Relaxed structures from a DFT study of Ca on Ga's site next to Si on Ga's site in GaN (P63mc)

They can include metastable forms and reference structures, such as a clean host or a free molecule. Learned potentials proposed many of the starting structures, and made any amorphous part.

A periodic cell (CaGa76N78Si), relaxed in HSE06:
156
Lattice="11.1438 -2.7574 5.1846 -1.592 -8.2721 10.3692 6.3679 -5.5148 -10.3692" pbc="T T T"
N 7.95 -6.43 -8.417
Ga 6.37 -7.365 -7.763
N 4.783 -4.587 -5.857
N 6.378 -7.358 -5.811
N 12.755 -7.359 -5.824
N 9.561 -7.345 -5.835
Ga 4.78 -6.425 -5.202
Ga 7.971 -6.42 -5.205
Ga 11.152 -6.434 -5.186
Ga 6.368 -9.189 -5.14
N 9.571 -9.178 -3.256
N 4.756 -6.411 -3.262
N 7.982 -6.414 -3.266
N 6.354 -9.192 -3.154
N 12.742 -9.191 -3.233
N 15.923 -9.202 -3.224
N 11.151 -6.431 -3.232
N 3.179 -3.666 -3.238
N 6.367 -3.682 -3.226
Ga 4.731 -10.158 -2.607
Ga 8.008 -10.13 -2.604
Ga 11.147 -10.105 -2.586
Ga 14.323 -10.115 -2.587
Ga 12.734 -7.356 -2.592
Ga 15.911 -7.359 -2.62
Ga 6.37 -7.283 -2.611
Ga 9.551 -7.349 -2.598
Ga 4.767 -4.585 -2.586
Ga 7.965 -4.591 -2.583
N 4.54 -10.399 -0.673
N 8.181 -10.229 -0.721
N 6.369 -7.066 -0.731
N 6.209 -12.786 -0.593
N 11.203 -10.11 -0.637
N 14.344 -10.111 -0.641
N 3.209 -7.387 -0.636
N 9.554 -7.349 -0.641
N 12.744 -7.35 -0.639
N 11.148 -4.59 -0.631
N 4.737 -4.528 -0.637
N 7.992 -4.538 -0.634
N 3.151 -1.798 -0.635
Ca 6.346 -9.178 -0.08
Si 4.708 -11.981 -0.024
Ga 7.978 -11.95 -0.001
Ga 11.134 -11.949 -0.011
Ga 14.322 -11.947 -0.004
Ga 9.6 -9.206 -0.008
Ga 12.763 -9.189 0.006
Ga 4.774 -6.37 -0.008
Ga 7.97 -6.378 -0.009
Ga 11.144 -6.434 -0.002
Ga 14.331 -6.429 -0.007
Ga 6.369 -3.673 -0.007
Ga 3.155 -3.644 0.006
Ga 1.557 -0.905 0.007
N 4.757 -11.956 1.775
N 7.953 -11.949 1.948
N 11.132 -11.949 1.947
N 9.555 -14.711 1.955
N 14.315 -11.951 1.951
N 3.176 -9.198 1.95
N 9.558 -9.193 1.955
N 12.743 -9.192 1.961
N 1.597 -6.434 1.954
N 4.774 -6.426 1.953
N 7.962 -6.429 1.956
N 11.144 -6.435 1.954
N 3.173 -3.669 1.96
N 6.367 -3.678 1.952
N 9.554 -3.67 1.969
N 6.367 -9.19 2.158
Ga 6.362 -12.859 2.556
Ga 9.545 -12.87 2.588
Ga 12.719 -12.866 2.588
Ga 4.773 -10.103 2.597
Ga 7.964 -10.104 2.622
Ga 11.146 -10.109 2.592
Ga 14.338 -10.111 2.589
Ga 3.192 -7.353 2.587
Ga 9.548 -7.356 2.588
Ga 12.737 -7.353 2.59
Ga 6.367 -7.346 2.624
Ga 1.589 -4.598 2.603
Ga 4.772 -4.592 2.589
Ga 7.958 -4.597 2.592
Ga 11.141 -4.603 2.592
Ga 3.185 -1.833 2.588
Ga 6.369 -1.844 2.59
N 6.349 -12.853 4.507
N 9.535 -12.874 4.541
N 12.68 -12.877 4.54
N 1.586 -10.105 4.547
N 11.15 -10.111 4.549
N 3.188 -7.355 4.544
N 9.549 -7.353 4.549
N 12.736 -7.361 4.546
N 4.777 -4.591 4.542
N 7.965 -4.589 4.55
N 11.142 -4.61 4.547
N 14.417 -15.629 4.601
N 4.754 -10.133 4.551
N 7.98 -10.119 4.579
N 6.365 -7.328 4.582
N 1.587 -4.594 4.563
Ga 12.736 -14.7 5.185
Ga 4.77 -11.953 5.196
Ga 7.95 -11.952 5.183
Ga 14.275 -11.995 5.183
Ga 11.113 -11.947 5.185
Ga 3.181 -9.193 5.188
Ga 6.365 -9.192 5.151
Ga 9.559 -9.189 5.195
Ga 12.751 -9.205 5.182
Ga 11.144 -6.451 5.186
Ga 1.592 -6.443 5.179
Ga 4.77 -6.426 5.197
Ga 7.962 -6.433 5.197
Ga 3.19 -3.668 5.174
Ga 6.368 -3.681 5.186
Ga 9.558 -3.712 5.2
N 12.735 -14.705 7.132
N 7.96 -11.949 7.135
N 11.137 -11.949 7.138
N 3.181 -9.196 7.14
N 6.362 -9.192 7.123
N 9.557 -9.185 7.149
N 1.577 -6.459 7.131
N 11.145 -6.436 7.141
N 4.764 -6.431 7.151
N 7.962 -6.435 7.15
Ga 9.547 -12.866 7.781
Ga 12.726 -12.864 7.781
Ga 1.587 -10.103 7.777
Ga 4.778 -10.11 7.774
Ga 7.955 -10.107 7.762
Ga 11.147 -10.111 7.771
Ga 3.176 -7.359 7.783
Ga 6.361 -7.358 7.771
Ga -0.024 -7.34 7.768
Ga 9.555 -7.349 7.788
N 4.78 -10.109 9.731
N 7.964 -10.094 9.719
N 11.147 -10.113 9.722
N 3.176 -7.395 9.734
N 6.364 -7.356 9.731
N 9.559 -7.342 9.744
Ga 9.556 -9.19 10.34
Ga 7.976 -11.921 10.374
Ga 11.143 -11.944 10.374
Ga 3.187 -9.208 10.371
Ga 6.371 -9.191 10.369
N 11.136 -11.938 12.338
N 6.377 -9.198 12.337
N 9.543 -9.212 12.284
Ga 7.971 -10.112 12.96

A periodic cell (CaGa76N78Si, charge +1, net moment 1 μB), relaxed in HSE06:
156
Lattice="11.1438 -2.7574 5.1846 -1.592 -8.2721 10.3692 6.3679 -5.5148 -10.3692" pbc="T T T"
N 7.963 -6.441 -8.414
Ga 6.374 -7.351 -7.775
N 9.54 -7.361 -5.82
N 12.69 -7.364 -5.835
N 6.362 -7.346 -5.824
N 4.762 -4.609 -5.787
Ga 6.376 -9.185 -5.211
Ga 4.772 -6.442 -5.168
Ga 7.954 -6.437 -5.175
Ga 11.109 -6.427 -5.184
N 6.386 -9.177 -3.267
N 9.545 -9.193 -3.216
N 12.732 -9.193 -3.229
N 15.914 -9.197 -3.224
N 4.787 -6.448 -3.207
N 7.959 -6.438 -3.215
N 11.143 -6.435 -3.235
N 3.188 -3.685 -3.224
N 6.37 -3.673 -3.245
Ga 7.944 -10.097 -2.597
Ga 11.139 -10.115 -2.593
Ga 14.319 -10.117 -2.583
Ga 4.803 -10.037 -2.6
Ga 6.379 -7.363 -2.591
Ga 9.556 -7.35 -2.591
Ga 12.728 -7.357 -2.583
Ga 4.787 -4.597 -2.6
Ga 7.959 -4.589 -2.609
Ga 15.921 -7.357 -2.548
N 6.552 -12.983 -0.704
N 4.917 -9.8 -0.656
N 7.955 -4.606 -0.651
N 11.151 -4.601 -0.652
N 11.116 -10.103 -0.637
N 14.319 -10.111 -0.631
N 7.822 -10.019 -0.591
N 6.415 -7.447 -0.584
N 12.736 -7.353 -0.636
N 3.169 -7.309 -0.639
N 9.563 -7.348 -0.639
N 4.804 -4.625 -0.643
N 3.218 -1.886 -0.642
Ca 4.689 -11.972 -0.125
Ga 7.967 -11.96 0.004
Ga 11.159 -11.94 0.007
Ga 14.331 -11.947 0
Ga 9.537 -9.171 0.006
Ga 12.724 -9.189 0.001
Ga 3.213 -9.119 0.01
Si 6.374 -9.133 -0.017
Ga 4.781 -6.446 0.002
Ga 7.99 -6.429 0.006
Ga 11.154 -6.432 0.001
Ga 14.326 -6.436 0.012
Ga 3.207 -3.704 -0.002
Ga 6.372 -3.674 -0.007
Ga 9.556 -3.695 -0.032
Ga 1.641 -0.952 -0.001
N 6.371 -9.181 1.781
N 9.541 -14.7 1.947
N 4.778 -6.438 1.949
N 6.368 -3.677 1.95
N 9.549 -3.708 1.921
N 7.961 -11.946 1.953
N 11.152 -11.946 1.962
N 14.329 -11.941 1.957
N 3.192 -9.185 1.953
N 9.55 -9.189 1.951
N 12.731 -9.188 1.952
N 1.588 -6.434 1.959
N 7.965 -6.44 1.951
N 11.145 -6.436 1.954
N 3.19 -3.684 1.951
N 4.771 -11.957 2.109
Ga 6.365 -12.873 2.612
Ga 9.555 -12.864 2.591
Ga 12.743 -12.865 2.586
Ga 4.775 -10.121 2.587
Ga 7.96 -10.112 2.562
Ga 11.145 -10.108 2.592
Ga 14.32 -10.098 2.595
Ga 6.369 -7.351 2.565
Ga 9.56 -7.352 2.596
Ga 12.738 -7.351 2.595
Ga 3.181 -7.348 2.597
Ga 1.596 -4.594 2.588
Ga 4.776 -4.597 2.592
Ga 7.951 -4.605 2.581
Ga 11.151 -4.599 2.584
Ga 3.181 -1.844 2.59
Ga 6.347 -1.838 2.574
N 13.972 -15.835 4.414
N 9.569 -12.863 4.548
N 1.601 -10.114 4.544
N 4.786 -10.09 4.543
N 7.951 -10.103 4.517
N 11.145 -10.108 4.545
N 3.181 -7.351 4.544
N 6.362 -7.375 4.516
N 9.556 -7.356 4.547
N 12.737 -7.346 4.548
N 1.595 -4.593 4.538
N 4.768 -4.603 4.546
N 7.923 -4.635 4.537
N 11.147 -4.593 4.545
N 6.39 -12.878 4.572
N 12.788 -12.868 4.55
Ga 12.616 -14.676 5.221
Ga 4.781 -11.947 5.158
Ga 7.968 -11.942 5.182
Ga 11.16 -11.938 5.185
Ga 3.188 -9.187 5.185
Ga 6.369 -9.198 5.195
Ga 9.548 -9.197 5.179
Ga 12.723 -9.173 5.192
Ga 7.948 -6.473 5.182
Ga 1.598 -6.425 5.181
Ga 4.776 -6.443 5.176
Ga 11.151 -6.44 5.189
Ga 9.52 -3.804 5.217
Ga 3.179 -3.682 5.189
Ga 6.348 -3.689 5.189
N 12.732 -14.708 7.146
N 7.968 -11.941 7.14
N 11.155 -11.946 7.138
N 3.182 -9.184 7.139
N 6.374 -9.191 7.145
N 9.552 -9.194 7.135
N 1.607 -6.411 7.133
N 4.784 -6.434 7.129
N 7.961 -6.438 7.134
N 11.142 -6.434 7.142
Ga 9.559 -12.867 7.767
Ga 12.745 -12.863 7.782
Ga 1.599 -10.119 7.778
Ga 4.773 -10.111 7.766
Ga 7.967 -10.107 7.786
Ga 11.142 -10.107 7.785
Ga 0.056 -7.388 7.771
Ga 6.369 -7.351 7.776
Ga 9.552 -7.358 7.778
Ga 3.192 -7.346 7.778
N 4.773 -10.11 9.721
N 11.141 -10.106 9.748
N 9.554 -7.358 9.741
N 3.213 -7.324 9.732
N 6.376 -7.343 9.727
N 7.966 -10.108 9.752
Ga 6.354 -9.182 10.34
Ga 11.15 -11.957 10.358
Ga 3.181 -9.181 10.357
Ga 9.558 -9.186 10.398
N 11.147 -11.97 12.302
N 6.338 -9.18 12.294
N 9.547 -9.18 12.415
Ga 7.909 -10.14 12.833

A periodic cell (CaGa76N78Si), relaxed in HSE06:
156
Lattice="11.1438 -2.7574 5.1846 -1.592 -8.2721 10.3692 6.3679 -5.5148 -10.3692" pbc="T T T"
N 7.96 -6.442 -8.417
Ga 6.361 -7.347 -7.788
N 9.529 -7.362 -5.821
N 12.668 -7.358 -5.828
N 6.356 -7.347 -5.829
N 4.755 -4.613 -5.787
Ga 6.371 -9.186 -5.216
Ga 4.765 -6.444 -5.173
Ga 7.948 -6.442 -5.175
Ga 11.111 -6.433 -5.187
N 6.385 -9.175 -3.272
N 9.542 -9.194 -3.217
N 12.728 -9.195 -3.233
N 15.908 -9.198 -3.233
N 4.783 -6.449 -3.209
N 7.954 -6.438 -3.214
N 11.135 -6.434 -3.233
N 3.184 -3.686 -3.226
N 6.366 -3.674 -3.248
Ga 4.799 -10.051 -2.606
Ga 7.94 -10.099 -2.602
Ga 11.14 -10.115 -2.598
Ga 14.322 -10.116 -2.597
Ga 6.375 -7.365 -2.592
Ga 9.553 -7.351 -2.592
Ga 12.73 -7.354 -2.596
Ga 15.912 -7.361 -2.562
Ga 4.783 -4.598 -2.603
Ga 7.957 -4.588 -2.609
N 6.59 -13.005 -0.723
N 4.914 -9.769 -0.672
N 7.956 -4.602 -0.652
N 11.146 -4.6 -0.654
N 11.112 -10.105 -0.639
N 14.314 -10.113 -0.637
N 7.818 -10.019 -0.593
N 6.419 -7.437 -0.584
N 12.731 -7.354 -0.641
N 3.163 -7.307 -0.64
N 9.559 -7.349 -0.639
N 4.804 -4.627 -0.644
N 3.219 -1.894 -0.642
Ca 4.764 -11.943 -0.076
Ga 7.977 -11.969 -0.001
Ga 11.165 -11.943 0.007
Ga 14.33 -11.949 -0.002
Ga 9.534 -9.172 0.004
Ga 12.722 -9.189 -0.005
Ga 3.202 -9.129 -0.001
Si 6.369 -9.124 -0.023
Ga 4.777 -6.448 0
Ga 7.991 -6.421 0.009
Ga 11.152 -6.43 -0.001
Ga 14.322 -6.438 0.007
Ga 3.203 -3.708 -0.004
Ga 6.372 -3.674 -0.003
Ga 9.555 -3.685 -0.016
Ga 1.632 -0.959 -0.011
N 6.368 -9.18 1.777
N 9.54 -14.703 1.946
N 3.189 -9.187 1.949
N 9.547 -9.191 1.949
N 12.728 -9.189 1.949
N 4.775 -6.439 1.948
N 9.549 -3.703 1.923
N 7.96 -11.948 1.951
N 11.151 -11.947 1.96
N 14.327 -11.942 1.953
N 1.585 -6.435 1.957
N 7.963 -6.437 1.952
N 11.143 -6.438 1.952
N 3.188 -3.687 1.95
N 6.367 -3.678 1.951
N 4.776 -11.955 2.162
Ga 6.367 -12.879 2.623
Ga 9.555 -12.868 2.591
Ga 12.744 -12.874 2.592
Ga 4.77 -10.117 2.597
Ga 7.956 -10.114 2.558
Ga 11.143 -10.112 2.592
Ga 14.317 -10.104 2.594
Ga 3.177 -7.352 2.593
Ga 9.556 -7.351 2.596
Ga 12.734 -7.352 2.595
Ga 6.369 -7.349 2.566
Ga 1.591 -4.594 2.585
Ga 4.777 -4.596 2.593
Ga 7.958 -4.597 2.597
Ga 11.142 -4.594 2.589
Ga 3.178 -1.844 2.589
Ga 6.355 -1.836 2.59
N 14.087 -15.766 4.455
N 9.562 -12.863 4.546
N 12.778 -12.872 4.55
N 1.598 -10.116 4.538
N 7.945 -10.106 4.514
N 11.14 -10.114 4.544
N 3.178 -7.353 4.541
N 6.358 -7.382 4.515
N 9.551 -7.363 4.545
N 12.73 -7.348 4.548
N 7.92 -4.653 4.543
N 1.592 -4.594 4.535
N 4.764 -4.606 4.546
N 11.139 -4.596 4.544
N 6.39 -12.882 4.581
N 4.781 -10.086 4.552
Ga 4.775 -11.95 5.148
Ga 12.683 -14.739 5.174
Ga 11.163 -11.954 5.181
Ga 7.968 -11.944 5.184
Ga 3.18 -9.188 5.186
Ga 6.366 -9.198 5.197
Ga 9.545 -9.2 5.175
Ga 12.716 -9.175 5.189
Ga 7.945 -6.465 5.179
Ga 1.593 -6.426 5.177
Ga 4.775 -6.444 5.173
Ga 11.139 -6.429 5.184
Ga 3.178 -3.682 5.186
Ga 6.357 -3.683 5.177
Ga 9.504 -3.712 5.173
N 12.727 -14.712 7.137
N 7.964 -11.941 7.139
N 11.15 -11.948 7.136
N 3.179 -9.186 7.139
N 6.372 -9.193 7.145
N 9.549 -9.197 7.131
N 1.609 -6.411 7.128
N 4.782 -6.437 7.127
N 7.957 -6.444 7.134
N 11.138 -6.437 7.14
Ga 9.555 -12.868 7.767
Ga 12.741 -12.877 7.767
Ga 1.592 -10.119 7.779
Ga 4.771 -10.113 7.767
Ga 7.964 -10.108 7.788
Ga 11.138 -10.111 7.783
Ga 0.045 -7.386 7.763
Ga 6.368 -7.354 7.777
Ga 9.549 -7.36 7.776
Ga 3.189 -7.347 7.777
N 4.775 -10.112 9.72
N 7.965 -10.108 9.743
N 11.137 -10.107 9.743
N 9.552 -7.36 9.736
N 3.225 -7.328 9.73
N 6.377 -7.348 9.726
Ga 11.147 -11.959 10.354
Ga 3.181 -9.186 10.358
Ga 6.36 -9.188 10.356
Ga 9.551 -9.19 10.41
N 11.145 -11.974 12.295
N 6.341 -9.182 12.296
N 9.55 -9.18 12.397
Ga 7.904 -10.142 12.944
